Computed values

Calculations on Cu on B's site in BN (space group F-43m) (charge -2, atom: B with 4 N at 1.48 to 1.59 Å, 2.6 Å from the defect) with HSE06 ΔSCF on r²SCAN geometries (remark: such values missed their lab check, which had only other elements) yield a core-level B 1s binding-energy shift (relative to the perfect crystal) of -1.51 eV.
Calculations on a B_Si-S_O pair in α-quartz SiO2 (charge -1, atom: B with 3 O at 1.44 Å and 1 S at 2.02 Å, part of the defect) with r²SCAN ΔSCF (remark: such values missed their lab check, which had only other elements) yield a core-level B 1s binding-energy shift (relative to B on Si's site at charge -1) of -0.45 eV, an initial-state part of the B 1s shift (relative to B on Si's site at charge -1) of 0.13 eV and a final-state (screening) part of the B 1s shift (relative to B on Si's site at charge -1) of -0.58 eV.